First-principles data

compound; theory; remark; result
K0.5Na0.5NbO3/SrGeO3 on SrTiO3(001); a dielectric-dependent hybrid + SOC; -; "valence-band edge of K₀.₅Na₀.₅NbO₃ above that of SrGeO₃ -0.211 eV; calculated bandgap of K₀.₅Na₀.₅NbO₃ 3.110 eV; calculated bandgap of SrGeO₃ 2.206 eV"
a-Zr₀.₈Y₀.₂O₁.₆₃N₀.₁₈/gallium nitride; r²SCAN with hybrid band edges; a learned potential made the glass; valence-band edge of GaN above that of Zr₀.₈Y₀.₂O₁.₆₃N₀.₁₈ 0.578 eV
β-Ga₂O₃–β-Al₁.₂₅In₀.₂₅Ga₀.₅O₃ heterointerface on β-Al₁.₂₅In₀.₅Ga₀.₂₅O₃(010); a dielectric-dependent hybrid + SOC; -; "conduction-band edge of β-Al₁.₂₅In₀.₂₅Ga₀.₅O₃ above that of β-Ga₂O₃ 0.745 eV; calculated bandgap of β-Ga₂O₃ 5.001 eV; calculated bandgap of β-Al₁.₂₅In₀.₂₅Ga₀.₅O₃ 5.891 eV"
strontium carbonate (100) covered by tetragonal molybdenum dioxide (100); r²SCAN+rVV10; this method failed a lab check: work of separation; work of separation 1.18 J/m^2
Fm-3m ZrO2(110) on Im-3m Mo(110); r²SCAN+rVV10; "an idealized interface; this method failed its lab check"; "reciprocal of the frozen-ion interface capacitance per unit area -1.7 m²/F; added EOT (electronic response only) -0.6 Å"
YZn/6H-SiC(0001) interface; r2SCAN meta-GGA; -; γ_int 1.36 J/m^2
IrGa/c-BN(001) interface; r²SCAN with HSE06 band edges; this method failed its lab check; "n-type barrier height 3.38 eV; p-type barrier height 2.40 eV"
indium oxide (110)/CaPtO₃(110) heterointerface; r²SCAN+rVV10 with HSE06 band edges; -; "valence-band edge of In₂O₃ above that of CaPtO₃ -1.39 eV; conduction-band edge of In₂O₃ above that of CaPtO₃ -1.90 eV"
Ag₂ZnSiS₄(010)/copper indium sulfide (101) heterointerface; r²SCAN+rVV10 with HSE06 band edges; -; "valence-band edge of Ag₂ZnSiS₄ above that of CuInS₂ -1.03 eV; conduction-band edge of Ag₂ZnSiS₄ above that of CuInS₂ 0.77 eV"
zinc tin phosphide (110) covered by zinc tin arsenide (110); r²SCAN+rVV10; -; "work of separation 1.77 J/m^2; shortest interatomic distance across the interface 2.34 Å; interface dipole barrier -0.10 eV"
R-3c AlF3(10-14) on F-43m SiGe(110); r²SCAN+rVV10; -; "work of separation 0.63 J/m^2; shortest interatomic distance across the interface 1.85 Å; potential step due to the interface dipole 1.20 eV"
FeNi₃(100) covered by Nb₃Au(100); r²SCAN+rVV10; -; "work of separation 4.71 J/m^2; shortest interatomic distance across the interface 2.48 Å; contact potential difference (CPD) -0.10 eV"
crystalline NbZrC2 on amorphous ZrO2 with 7 O/nm² between them; r2SCAN meta-GGA; "a learned potential made the glass; this method failed its lab check"; metal gate effective work function 3.480 eV
gold(100) on a NdSF(001) substrate; r²SCAN+rVV10 with HSE06 band edges; "this method failed a lab check: a barrier's change between two metals on one substrate; 4f levels left out"; "n-type barrier height 0.06 eV; p-type barrier height 1.99 eV"
Hg0.5Zn0.5Te/In0.4375Al0.5625Sb on Hg0.5Zn0.5Te(110); HSE06 + SOC; -; "valence-band edge of Hg₀.₅Zn₀.₅Te above that of In₀.₄₃₇₅Al₀.₅₆₂₅Sb -0.223 eV; calculated bandgap of Hg₀.₅Zn₀.₅Te 0.709 eV; calculated bandgap of In₀.₄₃₇₅Al₀.₅₆₂₅Sb 1.125 eV"
NbAu₂(101̄1) covered by Nb₃B₄(101); r²SCAN+rVV10; -; "work of separation 4.04 J/m^2; shortest interatomic distance across the interface 2.18 Å; contact potential difference (CPD) -0.30 eV"